DFT results

crystal  symmetry  theory  volume [Å3/atom]
Ti2GeO3  P4/mmm, no. 123  r2SCAN+U  12.9